Calculated properties

[PBE0-D3(BJ) on r²SCAN+rVV10 geometries] SiO2 glass with six Si atoms per OH group (represented by Si36O75H6), one Ne atom (remark: not checked against measurements; the glass is a bond-switching model): E(host + gas) − E(host) − E(free gas) at the most stable site (median of 5 cells) = -0.09 eV
[r²SCAN+rVV10] hydrogenated amorphous silicon, with 10% H (modelled as H12Si108), one Ne atom (remark: not checked against measurements; a learned potential made the glass): E(host + gas) − E(host) − E(free gas) at the most stable site (median of 5 cells) = -0.05 eV, dissolution energy at the most favorable site including zero-point energy (referenced to the free gas, negative for binding, median across 5 cells) = -0.03 eV
[rev-vdW-DF2 on r²SCAN+rVV10 geometries] amorphous phase of Si4O5N2, one NO molecule (remark: not checked against measurements; a learned potential made the glass; the search can miss sites where the gas takes an electron or reacts; in some cells a structure isn't fully relaxed): E(host + gas) − E(host) − E(free gas) at the most stable site (median of 5 cells) = -0.24 eV
[rev-vdW-DF2 on r²SCAN+rVV10 geometries] hydrogenated amorphous carbon (a-C:H, 36 at.% H, C96H54 cell), one CO2 molecule (remark: not checked against measurements; the glass is a bond-switching model; for the intact gas, which may also react with the glass): E(host + gas) − E(host) − E(free gas) at the most stable site (median of 5 cells) = -0.37 eV